First-principles data

Crystal & Symmetry & Method & Remark & Result \\
\hline
K$_2$BiMoO$_4$(PO$_4$) & Ibca & r²SCAN & - & electron density of states mass 3.2 m_e; effective density of conduction states at 300 K 1.4e+20 per cm³; distance to the next conduction band 0.00 eV; hole mass 2.5 m_e; hole density of states mass 10 m_e; effective density of valence states at 300 K 8.3e+20 per cm³ \\
Rb3NdAc2Te6 & C2/m & r2SCAN+rVV10 & - & formation energy -1.73 eV per atom \\
Co3HoB2 & P6/mmm & r²SCAN & 4f moments left out & log moment slope with log volume 3.07; hydrostatic bulk modulus 212 GPa \\
CsLaMo$_2$O$_8$ & P$\bar{3}$m1 & r²SCAN & - & energy above hull 45 meV/atom; cohesive energy 5.81 eV/atom; density 3.59 g/cm³ \\
RaThP2 & R-3m & HSE06 & - & calculated least direct gap 1.00 eV; calculated band gap with spin-orbit coupling 0.75 eV; calculated least direct gap with spin-orbit coupling 0.79 eV \\
Zr$_2$Pd$_2$CuAuIn$_2$ & P$\bar{4}$m2 & r²SCAN & - & reflectance (450 nm) 38 %; reflectance (550 nm) 38 %; reflectance (633 nm) 45 %; reflectance (650 nm) 48 % \\
SrCuSi$_2$ & P2$_1$/m & r²SCAN & - & electrons per atom (filled shells, Cu 3d) 9.7; band centre from the Fermi level (filled shells, Cu 3d) -3.57 eV; electrons per atom (filled shells, Si 3p) 3.3; band centre from the Fermi level (filled shells, Si 3p) -3.01 eV \\
KTlCdGeTe$_4$ & I222 & r2SCAN+rVV10 & - & hole mass (along b) 0.37 m_e; hole mass (along a) 1.6 m_e; hole mass (along c) 2.7 m_e \\